Simulation summary

SrCaSi (space group Pnma) by r²SCAN with independent particles and r²SCAN's gap, where absorption reaches 1 per μm (remark: by direct transitions alone, 0.05 eV above the indirect gap) → photon energy at α = 1 × 10⁴ cm⁻¹ 0.74 eV
Cd2CSe2Br4 (space group P2/m) by r²SCAN+rVV10 with independent particles and HSE06's gap, where absorption reaches 1 per μm (remark: by direct transitions alone, 1.02 eV above the indirect gap) → photon energy at α = 1 × 10⁴ cm⁻¹ 3.29 eV
Hg3SnF6 (space group P-1) by r²SCAN+rVV10 with independent particles and HSE06's gap, where absorption reaches 1 per μm (remark: by direct transitions alone, 0.55 eV above the indirect gap) → photon energy at α = 1 × 10⁴ cm⁻¹ 2.82 eV
Si6ICl2 (space group C2/m) by r²SCAN+rVV10 with independent particles and HSE06's gap, where absorption reaches 1 per μm (remark: by direct transitions alone, 0.79 eV above the indirect gap) → photon energy at α = 1 × 10⁴ cm⁻¹ 2.45 eV
SrCd3O4 (space group Cmmm) by r²SCAN with independent particles and r²SCAN's gap, where absorption reaches 1 per μm → photon energy at α = 1 × 10⁴ cm⁻¹ 1.48 eV
CaMg2P2 (space group P-3m1) by r²SCAN with independent particles and HSE06's gap, where absorption reaches 1 per μm (remark: by direct transitions alone, 1.12 eV above the indirect gap) → photon energy at α = 1 × 10⁴ cm⁻¹ 3.21 eV
ZrNCl (space group R-3m) by r²SCAN+rVV10 with independent particles and HSE06's gap, where absorption reaches 1 per μm (remark: by direct transitions alone, 1.09 eV above the indirect gap) → photon energy at α = 1 × 10⁴ cm⁻¹ 3.82 eV
lutetium orthoborate (space group C2/m), gap: HSE06, wavelength: 400, thickness: 500 by r²SCAN with independent particles and HSE06's gap, where absorption reaches 1 per μm (remark: by direct transitions alone, 0.75 eV above the indirect gap) → photon energy at α = 1 × 10⁴ cm⁻¹ 6.78 eV
beta-LiAsSe2, gap: own, wavelength: 2000, thickness: 500 by r²SCAN with independent particles and r²SCAN's gap, where absorption reaches 1 per μm (remark: by direct transitions alone, 0.14 eV above the indirect gap) → photon energy at α = 1 × 10⁴ cm⁻¹ 1.05 eV
Rb2AgAs (space group Cmcm) by r²SCAN+rVV10 with independent particles and r²SCAN+rVV10's gap, where absorption reaches 1 per μm → photon energy at α = 1 × 10⁴ cm⁻¹ 1.82 eV
W2O5Cl2 (space group Cmm2), gap: own, wavelength: 589, thickness: 500 by r²SCAN+U+rVV10 with independent particles and r²SCAN+U+rVV10's gap, where absorption reaches 1 per μm (remark: by direct transitions alone, 0.09 eV above the indirect gap) → photon energy at α = 1 × 10⁴ cm⁻¹ 2.13 eV
ZrCuSiAs-type LaZnAsO by r²SCAN with independent particles and r²SCAN's gap, where absorption reaches 1 per μm → photon energy at α = 1 × 10⁴ cm⁻¹ 2.11 eV
ordered Rb0.25K0.75Te (space group P-6m2) by an independent-particle absorption spectrum (r²SCAN, shifted to HSE06's gap) → photon energy at α = 1 × 10⁴ cm⁻¹ 2.98 eV, high-frequency dielectric constant ε∞ in the independent-particle approximation 4.43, spread of the absorption onset energy E_onset between polarisations 0.83 eV, calculated offset of the absorption edge above Eg 1.99 eV
InOF (space group Fddd) by an independent-particle absorption spectrum (r²SCAN, shifted to HSE06's gap) → photon energy at α = 1 × 10⁴ cm⁻¹ 3.44 eV, high-frequency dielectric constant ε∞ in the independent-particle approximation 3.25, νd 29.1, spread of the absorption onset energy E_onset between polarisations 1.14 eV, calculated offset of the absorption edge above Eg 0.32 eV
NaMg2TcN4 (space group Pmn2_1) by r²SCAN with independent particles and HSE06's gap, where absorption reaches 1 per μm → photon energy at α = 1 × 10⁴ cm⁻¹ 3.09 eV
vacancy-ordered double perovskite cesium palladium(IV) bromide, gap: HSE06, wavelength: 589, thickness: 500 by r²SCAN with independent particles and HSE06's gap, where absorption reaches 1 per μm (remark: by direct transitions alone, 0.53 eV above the indirect gap) → photon energy at α = 1 × 10⁴ cm⁻¹ 2.17 eV
CsTaN2 (space group I-42d) by r²SCAN+rVV10 with independent particles and HSE06's gap, where absorption reaches 1 per μm (remark: by direct transitions alone, 0.08 eV above the indirect gap) → photon energy at α = 1 × 10⁴ cm⁻¹ 3.32 eV
Li4CdP2 (space group R3m) by r²SCAN+rVV10 with independent particles and r²SCAN+rVV10's gap, where absorption reaches 1 per μm → photon energy at α = 1 × 10⁴ cm⁻¹ 1.67 eV
Ba5Hf3Sb2O15 (space group C2/m) by r²SCAN with independent particles and HSE06's gap, where absorption reaches 1 per μm (remark: by direct transitions alone, 0.33 eV above the indirect gap) → photon energy at α = 1 × 10⁴ cm⁻¹ 3.63 eV
orthorhombic lithium magnesium nitride by r²SCAN+rVV10 with independent particles and HSE06's gap, where absorption reaches 1 per μm → photon energy at α = 1 × 10⁴ cm⁻¹ 3.62 eV
tetragonal CsAuCl3 perovskite (space group I4/mmm), gap: own, wavelength: 589, thickness: 30 by r²SCAN with independent particles and r²SCAN's gap, where absorption reaches 1 per μm (remark: by direct transitions alone, 0.03 eV above the indirect gap) → photon energy at α = 1 × 10⁴ cm⁻¹ 0.82 eV
Cs3CuAu2As2 (space group C2/m), gap: HSE06, wavelength: 589, thickness: 500 by r²SCAN with independent particles and HSE06's gap, where absorption reaches 1 per μm (remark: by direct transitions alone, 0.08 eV above the indirect gap) → photon energy at α = 1 × 10⁴ cm⁻¹ 1.96 eV
ScP5 (space group P2_1/m) by r²SCAN with independent particles and G0W0's gap, where absorption reaches 1 per μm (remark: by direct transitions alone, 0.46 eV above the indirect gap) → photon energy at α = 1 × 10⁴ cm⁻¹ 1.18 eV
LiAlSn2As4 (space group I-4) by r²SCAN+rVV10 with independent particles and HSE06's gap, where absorption reaches 1 per μm → photon energy at α = 1 × 10⁴ cm⁻¹ 1.40 eV